Ca4PdAg3 (Pmm2) / r²SCAN / unscreened free-electron (Drude) plasma energy: 4.34 eV / smallest principal Drude plasma energy ħω_p: 3.59 eV / energy of the lowest plasmon mode: 8.49 eV / plasmonic FOM (−Re ε/Im ε) at 633 nm: 0.95 / absorptance averaged over the solar spectrum in the opaque limit: 33 % / daylight transmittance of a 10 nm film: 42 %
WMnP2 (P63/mmc) / r²SCAN / intraband plasma frequency: 2.98 eV / √⟨v_F²⟩: 3.28 ×10⁵ m/s / ρλ: 19.5 ×10⁻¹⁶ Ω m² / plasma frequency along the direction where it is lowest: 2.77 eV / ħω_p (max): 3.07 eV / resistivity–mean free path product along the best axis: 17.3 ×10⁻¹⁶ Ω m²
CuH10C10P2O2I (C2) / r²SCAN+rVV10 / mean Cu Bader volume: 15.7 Å³ / mean H Bader volume: 5.9 Å³ / mean C Bader volume: 12.1 Å³ / mean P Bader volume: 18.2 Å³ / mean O Bader volume: 18.2 Å³ / mean I Bader volume: 45.5 Å³
LaFe2B6 (Immm) / r²SCAN / fractional change in magnetic moment per fractional change in volume: 2.99 / bulk modulus: 192 GPa
MnCo3Pt12 (P4/mmm) / r²SCAN / ΔHf: -0.2 eV/atom
Ti2TaSe6 (P-31m) / r²SCAN+rVV10 / stiffness coefficient c11: 134 GPa / stiffness coefficient c12: 28.8 GPa / stiffness coefficient c13: 11.4 GPa / stiffness coefficient c33: 44.0 GPa / stiffness coefficient c44: 14.4 GPa / stiffness coefficient c15: 4.6 GPa
Cr3Si4 (I4/mmm) / r²SCAN / worst-axis ρ0λ: 39.9 ×10⁻¹⁶ Ω m²
C11H19NO (P-1) / r²SCAN+rVV10 shifted to the HSE06 gap / energy at which direct absorption first reaches 1 per micrometre: 4.09 eV / calculated absorption threshold measured from the band-gap energy: 0.10 eV / energy at which direct absorption first reaches 10 per micrometre: 4.13 eV / α_dir(589 nm): 0.00 per μm / theoretical maximum power conversion efficiency of a 0.5 μm thick solar cell from direct absorption: 0.0 %
Rb2NbNiS4 (Fddd) / r²SCAN+rVV10 shifted to the HSE06 gap / calculated absorption threshold measured from the band-gap energy: 0.01 eV / energy at which direct absorption first reaches 10 per micrometre: 2.73 eV / α_dir(589 nm): 0.00 per μm / theoretical maximum power conversion efficiency of a 0.5 μm thick solar cell from direct absorption: 5.0 %
Hf4Ni3Al16 (P4/mmm) / r²SCAN / reflectance (λ = 450 nm): 53 % / reflectance (λ = 550 nm): 54 % / reflectance (λ = 633 nm): 55 % / reflectance (λ = 650 nm): 56 %
CaY2Ga2 (P4/mbm) / r²SCAN / spectral extent of optical hyperbolicity: 0.00 eV / average interband contribution to Im(ε) in the 800–2500 nm range: 30
CaAgZn (Ima2) / r²SCAN / small-sphere absorption in water over the 400–700 nm range: 26 μm²/μm³ / small-sphere absorption in water over the 700–1350 nm range: 4.4 μm²/μm³